With r²SCAN+rVV10, we obtain for rhombohedral ordered Sn0.125Ge0.875Te(0001) surface (space group R3m) a surface energy γ of 0.39 J/m².
With r²SCAN, we obtain for orthorhombic AlSn7O16(0 1 0) surface (space group Immm) a surface energy γ of 1.04 J/m².
Calculations on the (105) surface of CsPb2I5 (space group I4/mcm) with r²SCAN+rVV10 yield a surface energy γ of 0.26 J/m².
With r²SCAN, we obtain for the (021) surface of ZrRhCu (space group Cmcm) a surface energy γ of 1.85 J/m².
Calculations on tetragonal Cu16InB15Se32(1 0 0) surface (space group I-4) with r²SCAN yield a surface energy γ of 1.23 J/m².
Calculations on triclinic Zr6RuO(1 2 1) surface (space group P-1) with r²SCAN yield a surface energy γ of 1.85 J/m².
Calculations on triclinic Cu2ZnGeTe3S(0 1 1) surface (space group P1) with r²SCAN yield a surface energy γ of 0.38 J/m².
Calculations on tetragonal YPd2Si2(1 1 4) surface (space group I4/mmm) with r²SCAN yield a surface energy γ of 1.52 J/m².
With r²SCAN+rVV10, we obtain for half-Heusler YPtBi(3 3 1) surface a surface energy γ of 1.45 J/m².
With r²SCAN, we obtain for the (11-24) surface of Sc2Al (space group P63/mmc) a surface energy γ of 1.43 J/m².
Calculations on D8m Mo5Si3(3 0 1) surface with r²SCAN yield a surface energy γ of 2.64 J/m².
With r²SCAN, we obtain for orthorhombic V5Si4(1 3 0) surface (space group Pnma) a surface energy γ of 2.27 J/m².
Calculations on the (001) surface of Ni2SbAsO6 (space group P-1) with r²SCAN+U+rVV10 yield a surface energy γ of 1.21 J/m².
Calculations on tetragonal Nb4CuSi(2 2 1) surface (space group P4/mcc) with r²SCAN yield a surface energy γ of 2.50 J/m².
With r²SCAN, we obtain for the (111) surface of L12 YPt3 (space group Pm-3m) a surface energy γ of 1.71 J/m².
Calculations on L11 AgSbTe2(0001) surface with r²SCAN yield a surface energy γ of 0.30 J/m².
With PBEsol, we obtain for tetragonal YRh2Ge2(1 0 4) surface (space group I4/mmm) a surface energy γ of 1.48 J/m².
With r²SCAN, we obtain for monoclinic La5Ru2(2 0 1) surface (space group C2/c) (remark: perhaps lowered by a distortion) a surface energy γ of 0.76 J/m².
With r²SCAN, we obtain for the (10-10) surface of Hf2PbB (space group P63/mmc) a surface energy γ of 1.76 J/m².
With r²SCAN, we obtain for orthorhombic IrZnIn(1 1 0) surface (space group Pmmm) a surface energy γ of 1.38 J/m².
Calculations on the (310) surface of TlAsO2 (space group Cc) with r²SCAN yield a surface energy γ of 0.16 J/m².
Calculations on tetragonal Ba11Sr4LaO16(3 0 1) surface (space group I4/mmm) with r²SCAN yield a surface energy γ of 0.52 J/m².
Calculations on the (1 0 1) face of tetragonal Ag16Mg8Ge7O28(CO4) (space group I-4) with r²SCAN (remark: may be polar) yield a surface energy γ of 0.94 J/m².
With r²SCAN, we obtain for monoclinic La2OS2(0 1 1) surface (space group P2_1/c) a surface energy γ of 0.71 J/m².